Calculations on monoclinic Pb2CdSn3S6 (space group No. 12) (uniaxially strained by -1% along [100]) with DFT-PBEsol yield an average volume per atom of 23.8 Å³/atom.